crystal	system	method	remark	N-C bond distance [Å]	N-Si bond distance [Å]	height along the surface normal, measured from the adsorbate-free slab's topmost heavy atom [Å]
TiN(111) with a complete NH monolayer at the would-be N positions	N atom (in C4H12NSi; bonded to 2 C and Si) of the adsorbed product of the step N-H* + SiH2(NEt2)2 → N-SiH2(NEt2)* + HNEt2, coverage 1.08 per nm²	r2SCAN+rVV10	an idealized termination; the product may have lower forms	1.46	1.74	2.7